Computed values

compound, case, functional, remark, initial-state ΔBE(In 1s) vs. the In mean in the defect-free film [eV], defect-induced initial-state shift in the In 1s binding energy of the same atom [eV]
amorphous In-Ga oxide (In:Ga = 2:1), "In atom (bonded to 6 O; 3.32 Å from the defect) at interstitial H (charge -1; as H on metal; nearest metals Ga at 1.8 Å, In at 1.9 Å, Ga at 2.5 Å, Ga at 2.9 Å and Ga at 3.1 Å)", r2SCAN, "not checked against measurements; a learned potential made the glass; usually not the lowest form at this charge; without the cell's charged background, about 0.2 eV higher per unit of positive charge; with the core hole its sign may differ", 0.69, 0.07
a-InZnO (In:Zn = 5:1), "In atom (bonded to 6 O; 2.86 Å from the defect) at interstitial H (charge -1; as a hydroxyl; nearest metals In at 2.5 Å, In at 2.5 Å, In at 2.6 Å, In at 2.9 Å and In at 2.9 Å)", r2SCAN, "not checked against measurements; a learned potential made the glass; the structure isn't a minimum in HSE06; it may ionize in a larger cell; metals trap two of the electrons, and in HSE06 such forms are almost never as stable as charge +1; includes a lasting rearrangement of the glass; without the cell's charged background, about 0.2 eV higher per unit of positive charge; with the core hole its sign may differ", -0.24, -0.14
amorphous In-Ga oxide (In:Ga = 1:5), "In atom (with a share of the trapped electrons; neighbours O at 2.10, 2.16 and 2.24 Å; nearest metal Ga at 2.64 Å; 1.35 Å from the defect) at an O vacancy (charge 0; the missing O was bonded to 1 In and 2 Ga; nearest metals In at 1.4 Å, Ga at 1.5 Å, Ga at 2.5 Å, In at 3.4 Å and Ga at 3.6 Å)", r2SCAN, not checked against measurements; a learned potential made the glass; with the core hole its sign may differ, 0.48, 0.45
a-InGaO (In:Ga = 1:1), "In atom (bonded to 6 O; 3.38 Å from the defect) at an O vacancy holding one H (charge -1; as H on metal; the missing O was bonded to 2 In and 2 Ga; nearest metals Ga at 1.9 Å, In at 2.1 Å, In at 2.2 Å, Ga at 2.3 Å and Ga at 3.6 Å)", r2SCAN, "not checked against measurements; a learned potential made the glass; metals trap two of the electrons, and in HSE06 such forms are almost never as stable as charge +1; without the cell's charged background, about 0.2 eV higher per unit of positive charge; with the core hole its sign may differ", 0.09, -0.21
amorphous InGaZnO₄ with a low mass density of 5.24 g cm⁻³, "In atom (neighbours O at 2.13, 2.15, 2.16 and 2.32 Å; H at 1.75 Å; nearest metal Ga at 3.00 Å; 1.75 Å from the defect) at an O vacancy holding one H (charge -1; as H on metal; the missing O was bonded to 1 In, 1 Ga and 1 Zn; nearest metals Ga at 1.5 Å, Zn at 1.7 Å, In at 2.3 Å, Zn at 3.0 Å and Zn at 3.3 Å)", r2SCAN, "not checked against measurements; a learned potential made the glass; it may ionize in a larger cell; metals trap two of the electrons, and in HSE06 such forms are almost never as stable as charge +1; without the cell's charged background, about 0.2 eV higher per unit of positive charge; with the core hole its sign may differ", -0.27, -0.13
a-InZnO (In:Zn = 2:1), "In atom (neighbours O at 2.09, 2.12, 2.15, 2.21 and 2.28 Å; nearest metal Zn at 3.25 Å; 2.61 Å from the defect) at interstitial H (charge +1; as a hydroxyl; nearest metals In at 2.6 Å, In at 2.6 Å, In at 2.6 Å, In at 2.7 Å and Zn at 2.8 Å)", r2SCAN, "not checked against measurements; a learned potential made the glass; includes a lasting rearrangement of the glass; without the cell's charged background, about 0.2 eV higher per unit of positive charge; with the core hole its sign may differ", 0.61, 0.50
amorphous phase of In-Ga-Zn-O with 2:3:1 cation stoichiometry, "In atom (bonded to 6 O; 2.57 Å from the defect) at interstitial H (charge -1; as a hydroxyl; nearest metals Zn at 2.3 Å, Zn at 2.4 Å, In at 2.6 Å, Ga at 2.6 Å and Ga at 2.7 Å)", r2SCAN, "not checked against measurements; a learned potential made the glass; metals trap two of the electrons, and in HSE06 such forms are almost never as stable as charge +1; includes a lasting rearrangement of the glass; without the cell's charged background, about 0.2 eV higher per unit of positive charge; with the core hole its sign may differ", -0.06, 0.02
amorphous phase of In-Ga-Zn-O with 2:1:3 cation stoichiometry, "In atom (with a share of the trapped electrons; neighbours O at 2.15, 2.24, 2.32 and 2.34 Å; nearest metal In at 3.35 Å; 1.91 Å from the defect) at an O vacancy (charge 0; the missing O was bonded to 3 In and 1 Zn; nearest metals In at 1.9 Å, Zn at 2.3 Å, In at 2.4 Å, In at 2.5 Å and Zn at 2.8 Å)", r2SCAN, not checked against measurements; a learned potential made the glass; it may ionize in a larger cell; with the core hole its sign may differ, 0.44, 0.20
a-InGaO (In:Ga = 1:2), "In atom (bonded to 7 O; 2.95 Å from the defect) at interstitial H (charge -1; as H on metal; nearest metals Ga at 1.5 Å, Ga at 1.9 Å, Ga at 2.8 Å, In at 3.0 Å and Ga at 3.1 Å)", r2SCAN, "not checked against measurements; a learned potential made the glass; usually not the lowest form at this charge; without the cell's charged background, about 0.2 eV higher per unit of positive charge; with the core hole its sign may differ", -0.10, 0.01
amorphous In-Ga-Zn oxide (In:Ga:Zn = 3:1:2), "In atom (bonded to 6 O; 3.76 Å from the defect) at an O vacancy holding two H (charge 0; as two H on metals; the missing O was bonded to 2 In, 1 Ga and 1 Zn; nearest metals In at 2.0 Å, In at 2.2 Å, Ga at 2.3 Å, Zn at 2.8 Å and Ga at 3.3 Å)", r2SCAN, not checked against measurements; a learned potential made the glass; includes a lasting rearrangement of the glass; with the core hole its sign may differ, -0.36, 0.08
amorphous In-Ga-Zn oxide (In:Ga:Zn = 1:4:1), "In atom (neighbours O at 2.12, 2.13, 2.16 and 2.27 Å; H at 1.77 Å; nearest metal Ga at 3.17 Å; 1.77 Å from the defect) at an O vacancy holding two H (charge 0; as two H on metals; the missing O was bonded to 1 In, 1 Ga and 1 Zn; nearest metals Ga at 1.7 Å, Zn at 2.1 Å, In at 2.3 Å, Ga at 3.3 Å and Ga at 3.7 Å)", r2SCAN, not checked against measurements; a learned potential made the glass; with the core hole its sign may differ, 0.24, 0.23
a-InGaO (In:Ga = 3:1), "In atom (bonded to 6 O; 3.27 Å from the defect) at interstitial H (charge -1; as H on metal; nearest metals In at 1.9 Å, In at 2.0 Å, Ga at 2.7 Å, In at 3.2 Å and In at 3.2 Å)", r2SCAN, "not checked against measurements; a learned potential made the glass; usually not the lowest form at this charge; includes a lasting rearrangement of the glass; without the cell's charged background, about 0.2 eV higher per unit of positive charge; with the core hole its sign may differ", 0.41, 0.06